Computed values

AM05 gives Co4Pt5Ni [P4/mmm] an electronic density of states near the Fermi level (within about 0.2 eV) of 1.177 states/eV per atom, a DOS spin polarization near E_F of -59.49 % and a largest on-site spin moment of 1.873 Bohr magnetons. rVV10 predicts that LaYSeS [R3m] has an electronic density of states near the Fermi level (within about 0.2 eV) of 0.463 states/eV per atom and a Fermi velocity averaged over the Fermi surface of 4.636 10⁵ m/s. HSE06 predicts that a (110) film of Rh5Ni (about 8 Å thick ({100} on the underlying cubic axes), with Pd for the outermost Ni) has an electronic density of states near the Fermi level (within about 0.2 eV) of 1.350 states/eV per atom. r2SCAN predicts that a (001) slab of intermetallic Ru2Co3 (slab thickness ca. 13 Å, Miller indices {110} in the underlying cubic lattice, Cu substitution at the outermost Ru positions) has an electronic density of states near the Fermi level (within about 0.2 eV) of 0.868 states/eV per atom, a DOS spin polarization near E_F of -52.18 % and a largest on-site spin moment of 1.952 Bohr magnetons. HISS gives Fe3Al4 [I4/mmm] an electronic density of states near the Fermi level (within about 0.2 eV) of 0.224 states/eV per atom, a DOS spin polarization near E_F of -6.82 % and a largest on-site spin moment of 2.644 Bohr magnetons. SCAN+rVV10 predicts that the (10-10) surface of Fe [P6/mmm] (7.8 Å thick) has an electronic density of states near the Fermi level (within about 0.2 eV) of 0.876 states/eV per atom and a largest on-site spin moment of 2.982 Bohr magnetons. OFR2 gives intermetallic Pu2Pt2In [P4/mbm] (remark: not the ground state) an electronic density of states near the Fermi level (within about 0.2 eV) of 2.032 states/eV per atom, a DOS spin polarization near E_F of 70.46 % and a largest on-site spin moment of 4.920 Bohr magnetons. SOGGA predicts that the (11-20) surface of Ti4GaC2S [P-6m2] (7.8 Å thick) has an electronic density of states near the Fermi level (within about 0.2 eV) of 0.637 states/eV per atom. HSE06 predicts that the (110) surface of intermetallic ZrAgAl [I4mm] (10.7 Å thick) has an electronic density of states near the Fermi level (within about 0.2 eV) of 0.479 states/eV per atom. HSE06 predicts that a (001) slab of intermetallic SrNi2In2 (approximately 10 Å thick, indexed in the unit cell of the ordered structure) has an electronic density of states near the Fermi level (within about 0.2 eV) of 0.563 states/eV per atom. HSE06 gives the (100) surface of intermetallic Au3GaSn [P2_1/m] (10.9 Å thick) an electronic density of states near the Fermi level (within about 0.2 eV) of 0.273 states/eV per atom. HSE06 predicts that the (110) surface of tungsten molybdenum silicide (WMoSi2) [P4mm] (8.9 Å thick) has an electronic density of states near the Fermi level (within about 0.2 eV) of 0.334 states/eV per atom.